We ran TASK on C on O's site with added H near the interface of amorphous HfO2 on amorphous InGaZnO4 (3.1 Å into the amorphous InGaZnO4 from interface 1) (remark: one site in one model; a metastable level in HSE06; the glass itself may hold the carrier; the passivant doesn't stay bonded at the defect; includes a wider rearrangement of the stack; its depth differs with its charge; the same calculation in HSE06 missed its lab check) and found that its transition level above valence band of amorphous InGaZnO4 (+4/+3) is 1.87 eV and its transition level above valence band of amorphous InGaZnO4 (0/-1) is 1.79 eV. When interstitial oxygen near the interface between amorphous Al2O3 and the underlying amorphous InGaZnO4 (6.0 Å into the amorphous InGaZnO4 from interface 2, bonded to 2 O at charge +2, bonded to 1 Ga + 3 In + 1 Zn at charge -2) is calculated with DFT-HSE06 (remark: one site in one model; a metastable level; includes a wider rearrangement of the stack; not converged with the cell's size; this method missed its lab check), the transition level above valence band of amorphous InGaZnO4 (+2/+1) is 1.36 eV, the transition level below conduction band of amorphous InGaZnO4 (+2/+1) is 1.27 eV, the transition level above valence band of amorphous Al2O3 (+2/+1) is 1.29 eV, the transition level below conduction band of amorphous Al2O3 (+2/+1) is 4.15 eV, the transition level above valence band of amorphous InGaZnO4 (-1/-2) is 1.26 eV and the transition level below conduction band of amorphous InGaZnO4 (-1/-2) is 1.36 eV. When interstitial Ga near the interface of a-SiO2 on a-InGaZnO4 (interface model 2) (2.3 Å into the amorphous SiO2 from interface 2, bonded to 5 O at charge +3, bonded to 1 O at charge +1) is calculated with HISS (remark: one site in one model; a metastable level in HSE06; its depth differs with its charge; the same calculation in HSE06 missed its lab check), the transition level above valence band of amorphous InGaZnO4 (+2/+1) is 2.24 eV.